With DFT-r2SCAN, we obtain for orthorhombic ScLaO3 (+2.4% strain along [010], no Poisson relaxation) a strain-induced change in total energy of 6.012 meV per atom and a tension-positive uniaxial stress of 5.782 GPa.
With optB88-vdW, we obtain for AgHSe (#39) (biaxial ε∥ = +3%, (100) plane) a strain-induced change in total energy of 1.969 meV per atom and a direction-averaged in-plane stress σip (positive for tension) of 0.495 GPa.
Calculations on Zn4SSe2Te (I-42m) (-3% uniaxial strain along [001], other dimensions held) with DFT (LDA) yield a strain-induced change in total energy of 6.139 meV per atom and a tension-positive uniaxial stress of -2.985 GPa.
Calculations on the Zr-Ag-Al compound Zr2AgAl (#123) ([110] axis strained uniaxially by +0.5%) with EAM (force field) yield a strain-induced change in total energy of 0.034 meV per atom and a tension-positive uniaxial stress of 0.108 GPa.